Computed values

Q: What does HSE06 give for Li7VN4 (P42/nmc)?
A: The computed minimum direct band gap is 3.47 eV and the computed Eg (with SOC) is 3.47 eV.